Q: What does r²SCAN+rVV10 give for YOI on In2Se3-tet?
A: The adhesion energy is 10.9 meV Å⁻², the vdW gap width is 3.70 Å and the interface dipole is -0.0560 eV.

Task: estimate the r²SCAN+rVV10 result for a MgCl₂/In2Se3-oct van der Waals heterostructure.
Answer: adhesion energy 9.76 meV Å⁻², vdW gap width 3.55 Å and interface dipole -0.0617 eV